DFT results

With r2SCAN+rVV10, we obtain for an Al atom (bonded to 3 Cl, and to N of the surface) of intact adsorbed AlCl3 on Si(100)-(2×1) with every dimer capped by one NH2 and one H, the NH2 groups aligned on one side of the row (surface concentration Γ = 0.85 nm⁻²) a smallest bond length d(Al–Cl) of 2.11 Å, a distance from Al to its farthest bonded Cl neighbor of 2.13 Å, a d(Al–N_surf) of 1.95 Å and a Δz above the uppermost heavy atom of the adsorbate-free surface of 1.6 Å.

Calculations on the reaction CH3F* → CH3* + F* on Ru/Si-terminated CsCl-type RuSi(110) with rev-vdW-DF2 (remark: this method missed its lab check) yield a forward activation barrier from the adsorbed reactant of 1.04 eV and an apparent activation energy relative to the gas-phase reactant of 0.83 eV.

Calculations on the unimolecular decomposition of SO2F2(g) to SOF2(g) and O(g) with PBE0-D3(BJ)//ωB97X-D3(BJ) (remark: not checked against measurements) yield a ΔE_diss(0 K) of 4.17 eV.

With r2SCAN+rVV10, we obtain for the reaction MoO2Cl2 → MoOCl2* + O* at a full inhibitor layer of acetic acid (bound by AcOH → C2H3O* + O* + ½ H2; 3.9 per nm²) on bare Mo(110) (1.54 nm² cell) (remark: not checked against measurements; its electronic state is in doubt) an E_TS relative to the separated reactants of -2.05 eV, a reaction barrier from the adsorbed state of 0.09 eV and a shift of the transition-state energy by the inhibitor, inhibited less uninhibited surface, each at its best site of 3.11 eV.

Calculations on a C atom (in C4H10AlO4; bonded to 3 H and C; one of 2 alike) of the adsorbed product of the step O-AlMe(OiPr)* + O3 → O-AlMe(OCMe2-OOOH)* (earlier: AlMe2(OiPr) monomer binds at O-H and loses Me as CH4) on α-cristobalite SiO2(101) with 4.9 single silanols per nm² (coverage 0.61 per nm²) with HSE06 ΔSCF on r2SCAN+rVV10 geometries (remark: not checked against measurements; the product may have lower forms) yield a C 1s binding energy shift relative to C bonded to 3 H and C in gas-phase AlMe2(OiPr) of 0.05 eV.

With LAK on r2SCAN geometries, we obtain for a Zn atom (bonded to 4 O; 3.97 Å from the defect) at an O vacancy holding two H (charge +2; as one H on metal and a hydroxyl; the missing O was bonded to 4 Zn; nearest metals Zn at 2.0 Å, Zn at 2.3 Å, Zn at 2.3 Å, Zn at 2.3 Å and Zn at 3.5 Å) in amorphous indium gallium zinc oxide with an atomic ratio of In:Ga:Zn = 1:1:4 (remark: such values missed their lab check; a learned potential made the glass) a C_Q (e²qQ/h) of ⁶⁷Zn of -16.2 MHz.

Calculations on gaseous TaHCl2⁻ (quartet, anion of: dichlorohydridotantalum) with ωB97X-D3(BJ) (remark: a ground state's spin is unsure) yield a mode 1 harmonic frequency (6 modes sorted low to high) of 64 1/cm, a mode 2 harmonic frequency (6 modes sorted low to high) of 126 1/cm, a mode 3 harmonic frequency (6 modes sorted low to high) of 303 1/cm, a mode 4 harmonic frequency (6 modes sorted low to high) of 312 1/cm, a mode 5 harmonic frequency (6 modes sorted low to high) of 415 1/cm and a mode 6 harmonic frequency (6 modes sorted low to high) of 1647 1/cm.

Calculations on an O atom (bonded to 2 In and 2 Zn; 3.06 Å from the defect) at an O vacancy (charge 0; the missing O was bonded to 1 In, 1 Ga and 1 Zn; nearest metals Zn at 1.5 Å, Ga at 1.7 Å, In at 2.7 Å, Zn at 3.2 Å and Zn at 3.4 Å) in amorphous In-Ga-Zn oxide (In:Ga:Zn = 5:1:6) with HSE06 on r2SCAN geometries (remark: such values missed their lab check; a learned potential made the glass; it may ionize in a larger cell) yield a ¹⁷O quadrupolar coupling constant C_Q of 2.72 MHz.

With r2SCAN+rVV10, we obtain for a freestanding corundum-type Ga2O3 (α phase, R-3c) nanosheet with (11-20) faces and a thickness of 6 cation layers (Miller indices referred to a 5.0 × 5.0 × 13.4 Å cell, 2 H2O adsorbed per 39 Å² surface cell on each side) (remark: not checked against measurements) an energy relative to the bulk β (C2/m) phase and free H2O at 0 K of 81.0 meV per cation and an energy of the crystal that it was cut from relative to the bulk β (C2/m) phase of -1.3 meV per cation.

Calculations on intact adsorbed SiH2 on hydroxylated α-Al2O3(0001) surface with 15.3 bridging OH groups per nm² (surface concentration Γ = 0.73 nm⁻²) with r2SCAN on r2SCAN+rVV10 geometries yield a ΔE_vac relative to the adsorbate-free surface of 0.74 eV.

Calculations on one HCl molecule in amorphous sp² network of BN (energetically preferred site in one glass model, centered 3.25 Å from the nearest atom of the unperturbed network, closest approach H–N at 2.16 Å) with PBE0-D3(BJ) on r2SCAN+rVV10 geometries (remark: not checked against measurements; the glass is a bond-switching model; for the intact gas, which may also react with the glass) yield a solution energy (relative to the free gas, negative if bound) of -0.59 eV.

With optB88-vdW//rev-vdW-DF2, we obtain for surface-bound Si2Cl6 on silicon-terminated TaSi2(10-12) (remark: the same calculation in rev-vdW-DF2 missed its lab check) an adsorption energy E_ads (negative = bound) of -0.67 eV and an E_form (ref. HCl(g), SiH4(g), H2(g)) of -5.58 eV.

Calculations on a free-standing (111) film of 5 cation layers cut from monoclinic (P21/c) ZrO2 (at +3% biaxial strain, bare) with one-shot HSE06 on r2SCAN+rVV10 orbitals and geometries (remark: this method missed its lab check; the k-mesh can miss a band edge) yield a mean bulk-based ionization potential (IP) of the top and bottom surfaces of 7.74 eV.

With rev-vdW-DF2, we obtain for the band of the Si-H stretch of SiH bonded to Cl and two Ge (one mode per cell) at the reacting site before the step Cl* + H* → HCl(g) (with both atoms from the first of two neighbouring top atoms that aren't dimerised (SiH-Cl and SiH-H); each site atom also has an outer H) on otherwise H-covered Ge(001)-2×1, with its top layer of Si (2.6 nm² cell) a mean bond distance of the stretching bonds of 1.506 Å.

With transition-state theory on r2SCAN+rVV10, we obtain for tetrakis(dimethylamido)hafnium adsorbed on a full inhibitor layer of butanethiol (bound by BuSH + OH* → C4H9S* + H2O; 3.1 per nm²), less one molecule per cell, on amorphous Ta2O5 with 4.7 OH per nm² (1.27 nm² cell, gas at 10 Pa) (remark: not checked against measurements; one patch of a glass that a learned potential made; the slab has a lower form; with estimated vibrations) a log₁₀ of the equilibrium fractional surface coverage of the undissociated molecule at 250 °C, reactions excluded of -6.6.

Calculations on Cl on C's site in 4H-SiC (space group P63mc) (4H polytype, charge +2, spin 1/2, on the hexagonal site of C, about Cs symmetry, nucleus: Si with 3 C at 1.83 Å, 1 Cl at 2.50 Å and 3 Si at 2.62 to 2.63 Å, with the most spin) with r2SCAN on HSE06 geometries yield a Voronoi atomic spin population ρ of 0.315 electrons.

Calculations on the gas-phase reaction BMe(OH)2 → BMe(OH) + OH with a collision-limit estimate on r2SCAN-D4//PBE0-D3(BJ) (remark: not checked against measurements) yield an upper bound on log10(k∞/s⁻¹) at 200 °C of -46.8, an upper bound on log10(k∞/s⁻¹) at 300 °C of -35.4 and an upper bound on log10(k∞/s⁻¹) at 400 °C of -27.4.

With RPBE, we obtain for the Σ61 (954)[-111] symmetric tilt grain boundary in fcc Rh (remark: the same calculation in r2SCAN missed its lab check) a grain boundary energy per unit area of 1.224 J/m^2.

With PBEsol + Kubo-Greenwood, we obtain for randomly distributed C interstitials in NiAl (space group Pm-3m) (6.1 defects/100 lattice sites, MLIP-chosen starting site, stationary atoms, direction-averaged) (remark: not checked against measurements; the interstitials may not be on their most stable site; another site could change it twofold or more; many interstitials left their starting site) a residual electrical resistivity of 86.8 μΩ cm and a concentration-normalised residual resistivity of the defects of 14 μΩ cm per % of sites.

With r2SCAN with spin–orbit coupling, we obtain for TlCu4S3 (space group P4/mmm) (r2SCAN-optimized geometry) an average carrier speed at the Fermi level of 2.81 ×10⁵ m/s.

Calculations on interstitial H in β-Si3N4 (space group P6_3/m) (net magnetization 0 μB (q = +1), 1 μB (q = 0), metastable geometry for q = +1) with DD-r2SCAN (remark: a lower electronic state was found; one charge is never the lowest (negative U); one vibration describes it poorly; such barriers missed their lab check, and real ones can be far lower) yield an E_b,p (classical, CC diagram, q = 0 before capture) of 0.09 eV.

With r2SCAN+rVV10, we obtain for a shorted Hf0.5Zr0.5O2 FeCAP (Pca21 phase, (001) orientation) with IrAl(110) on both sides (8 cation planes thick, ordered alloy, CsCl-type IrAl strained to fit the film, abrupt single-domain model, polarization counted from cubic fluorite, polarized from bottom to top, with one O moved from the film's outermost layer into the electrode at the bottom interface, one per 79 Å², neutral cell, planes counted from the interface that the polarization points away from) (remark: not checked against measurements) a DOS(E_F) of cation plane 1 of 0.058 per eV per cation, a DOS(E_F) of cation plane 2 of 0.0024 per eV per cation, a DOS(E_F) of cation plane 3 of 0.00017 per eV per cation, a DOS(E_F) of cation plane 4 of 1e-05 per eV per cation, a DOS(E_F) of cation plane 5 of 1.8e-05 per eV per cation and a DOS(E_F) of cation plane 6 of 0.00025 per eV per cation.

With r2SCAN, we obtain for an O atom (bonded to 2 In and 1 Ga; 2.29 Å from the defect) at an O vacancy holding two H (charge +2; as one H on metal and a hydroxyl; the missing O was bonded to 2 In and 2 Zn; nearest metals In at 2.0 Å, Zn at 2.2 Å, In at 2.4 Å, Zn at 2.7 Å and Zn at 3.1 Å) in amorphous indium gallium zinc oxide with an atomic ratio of In:Ga:Zn = 3:1:1 (remark: such values missed their lab check; a learned potential made the glass; the sign means little, as η is near 1) a ¹⁷O quadrupolar coupling constant C_Q of -2.11 MHz and a η_Q of 0.93.

With HSE06 on r2SCAN+rVV10 geometries, we obtain for antimony-doped tetragonal Hf0.5Zr0.5O2 (space group P42/nmc) with Sb on 18.8% of its cation sites and compensating vacancies on 4.69% of its O sites (fully relaxed Hf13Zr13Sb6O61 supercell, one special quasi-random structure) (remark: not checked against measurements; the tetragonal cell is distorted, and is tetragonal only on average) a computed band-gap energy (counting any defect levels) of 3.82 eV.

With rev-vdW-DF2, we obtain for the reaction MoOBr3* → MoBr3* + O* on Mo/Si-terminated tetragonal MoSi2(110) (remark: this method missed its lab check; no saddle, as the path falls straight to the products) a peak energy of the proposed reaction pathway with respect to the adsorbed reactant of 0.80 eV.

With r2SCAN, we obtain for near-interfacial V_O defect containing 2 added H atoms, a-Al2O3 on a-InGa3Zn2O8 (5.2 angstroms inside the Al2O3 (amorphous) from interface 1) (remark: one site in one model; a lower structure may be missing; the passivant doesn't stay bonded at the defect; not checked against measurements) a binding energy of 2 H relative to free atoms (positive = bound), with the Fermi level at the valence band maximum of amorphous InGa3Zn2O8 of 8.81 eV and a binding energy of 2 H relative to free atoms (positive = bound), with the Fermi level at midgap of amorphous InGa3Zn2O8 of 7.10 eV.

With PBEsol, we obtain for a Sn–vacancy defect pair (Sn(Mg)–V(Mg)) in MgO (space group Fm-3m) (minimum-energy geometry along the jump path) (remark: not checked against measurements) a lowest principal elastic dipole moment at charge 0 (positive sign: defect expands the lattice) of 5.3 eV, an intermediate eigenvalue of the elastic dipole tensor in charge state 0 (positive for lattice expansion) of 5.7 eV and a highest principal component of the elastic dipole tensor, P_max (charge state 0, positive for expansion of the host) of 7.4 eV.

Calculations on a short-circuited thin-film capacitor of (001)-oriented P4mm KNbO3 contacted by the NbO2 planes of two SrNbO3(001) electrodes (17 cation planes thick, ending in KO, cubic perovskite SrNbO3 strained to fit the film, abrupt single-domain model, polarity named as it started, planes counted from the interface that the polarization points away from) with r2SCAN+rVV10 (remark: not checked against measurements; the film lost most of its polarization as it relaxed) yield an avg. cation Bader charge, cation plane no. 7 of 0.83 e, an avg. cation Bader charge, cation plane no. 8 of 2.82 e, an avg. cation Bader charge, cation plane no. 9 of 0.83 e, an avg. cation Bader charge, cation plane no. 10 of 2.80 e, an avg. cation Bader charge, cation plane no. 11 of 0.83 e and an avg. cation Bader charge, cation plane no. 12 of 2.81 e.

Calculations on the reaction of adsorbed MoNF4 with adsorbed H to produce adsorbed MoNF3 and HF on the Mo/N-terminated (001) surface of β-Mo2N with rev-vdW-DF2 (remark: this method puts whole depositions too far uphill) yield a reaction energy for separately adsorbed reactants and products of 0.86 eV.

Calculations on gaseous In(allyl)2 (name: bis(allyl)indium) with B2GP-PLYP-D3(BJ)//ωB97X-D3(BJ) (remark: not checked against measurements) yield a VIE of 6.47 eV, an adiabatic ionization energy of 5.97 eV, a VEA of 1.43 eV, an adiabatic EA of 1.88 eV and an anion VDE of 2.07 eV.

Calculations on the initial uptake of HfCl4 after the inhibitor acetic acid (100 Pa; a layer with a one-molecule gap in each cell wherever it stays) on TiN(111) with a full O layer on the sites of the next N layer and one third of the O terminated by H, versus amorphous SiO2 (4.1 OH/nm²) (precursor partial pressure 10 Pa) with transition-state theory on rev-vdW-DF2//r2SCAN+rVV10 (no better than guessing on published processes) (remark: this method missed its lab check on sticking probabilities; first steps on ideal surfaces, not a film's selectivity; one patch of a glass that a learned potential made; the slab has a lower form; this approach missed its lab check on selectivity; uptake on SiO2 may be too low; uptake on oxidised TiN is rough) yield a base-10 logarithm of the oxidized-TiN-to-SiO2 uptake rate ratio at 150 °C of 1.4.

With HSE06 + Boltzmann transport with a constant mean free path, we obtain for Nb5Te4 (space group I4/m) (r2SCAN-optimized geometry) (remark: the same calculation in r2SCAN missed its lab check; the mean Hall coefficient's sign depends on the scattering that is assumed) an ordinary low-field Hall coefficient R_H for B ∥ a at 295 K (negative for electrons) of 0.551 ×10⁻¹⁰ m³/C, a low-field ordinary Hall coefficient R_H at 295 K for B ∥ c of -0.375 ×10⁻¹⁰ m³/C and a direction-averaged ordinary low-field Hall coefficient R_H at 295 K (negative for electrons) of 0.242 ×10⁻¹⁰ m³/C.